Calculated properties

HSE06//r²SCAN+rVV10 gives Ag/H/Si(100)-(2×1) (single Ag adatom, one H per dimer atom) (remark: the same calculation in r2SCAN+rVV10 missed its lab check on barriers; it lies within the top layers, so is no ordinary adatom) a hopping diffusion barrier along the second easiest direction of 0.486 eV.
rev-vdW-DF2 gives a single Cu atom adsorbed on the distorted bare (100) surface of cubic TaN (remark: the same calculation in r2SCAN+rVV10 missed its lab check on barriers; a soft, vacancy-free slab, unlike the real crystal) a hopping diffusion barrier along the second easiest direction of 0.228 eV.
HSE06//r²SCAN+rVV10 predicts that a single Ru adatom on bare AlN(10-10) (remark: the same calculation in r2SCAN+rVV10 missed its lab check on barriers; functionals disagree on its spin) has a hopping diffusion barrier along the second easiest direction of 1.058 eV.
r²SCAN+rVV10 gives a single Au adatom on bare NiSi(010), in the setting Pnma, whose b is the shortest axis (remark: this method missed its lab check on barriers; a lower route may have been missed; the thin slab distorts; the surface is metastable, as it has a lower form) a hopping diffusion barrier along the second easiest direction of 1.262 eV.
r²SCAN+rVV10 gives one adsorbed molybdenum atom on the (211) surface of Mo (remark: this method missed its lab check on barriers; the program warned about an electronic state; the slab's magnetism may be an artefact) a hopping diffusion barrier along the second easiest direction of 2.297 eV.